r²SCAN run on BiMg2ScMo6O24 [P21] finished: total magnetic moment per atom = 0.00 μB per atom
r²SCAN+rVV10 run on CsBa6ScRu4O18 [P-3m1] finished: total magnetic moment per atom = 0.00 μB per atom
r²SCAN run on Y2Zr5O13 [P1] finished: total magnetic moment per atom = 0.00 μB per atom
r²SCAN+rVV10 run on Na2Ca2Th3N6 [R-3m] finished: total magnetic moment per atom = 0.00 μB per atom
r²SCAN run on ScHf2IrGe2 [Cmcm] finished: total magnetic moment per atom = 0.00 μB per atom
r²SCAN run on Os4ZnAl6Ge [P2] finished: total magnetic moment per atom = 0.00 μB per atom
HSE run on K2Ta2MoTeO12 [C2] finished: total magnetic moment per atom = 0.00 μB per atom
r²SCAN run on Tl3TaS4 [I-43m] finished: total magnetic moment per atom = 0.00 μB per atom
r²SCAN+rVV10 run on Be3WN4 [Pmn2_1] finished: total magnetic moment per atom = 0.00 μB per atom
r²SCAN+rVV10 run on Li2SiS3 [Cmc2_1] finished: total magnetic moment per atom = 0.00 μB per atom
r²SCAN+D4 run on Hf3TeS [P4/nmm] finished: total magnetic moment per atom = 0.00 μB per atom
r²SCAN run on Ca11LaPd11ScF72 [P1] finished: total magnetic moment per atom = 0.00 μB per atom